Calculated properties

Formula  Case  Theory  Remark  Fermi level above the amorphous HfO2 VBM at which charge states +2 and 0 have equal formation energy [eV]
missing O atom near the interface of amorphous HfO2 with amorphous SiO2, atomistic model 2  at a depth of 0.3 Å in amorphous HfO2 from interface 1  r2SCAN  one site in one model; a lower structure may be missing; the same calculation in HSE06 missed its lab check  2.68